Calculated properties

At the PET-MAD-S 1.6 (machine-learned potential) level, La3ZnIn2 [P4/mmm] shows a C44 of 25.89 GPa, a ν_H of 0.354, a longitudinal sound velocity v_l (polycrystalline) of 2.943 km s⁻¹, a v_t (polycrystal) of 1.400 km s⁻¹ and an elastic-constant Debye temperature T_D of 153.0 K.
According to EAM (force field), MoTa2W3 [P-3m1] has a C44 of 109.2 GPa, a ν_H of 0.303, a longitudinal sound velocity v_l (polycrystalline) of 4.910 km s⁻¹, a v_t (polycrystal) of 2.610 km s⁻¹ and an elastic-constant Debye temperature T_D of 341.4 K.
At the DFT-PBEsol level, RuCuAl2 [Fm-3m] shows a C44 of 111.7 GPa, a ħω_p (directional average) of 6.469 eV, a direction-averaged resistivity scaling figure of merit (ρ_0λ) of 8.809 10⁻¹⁶ Ω m² and a ν_H of 0.354.
According to PET-OMAD-S (machine-learned potential), YPt2Zn [I4/mmm] has a C44 of 49.79 GPa and a ν_H of 0.380.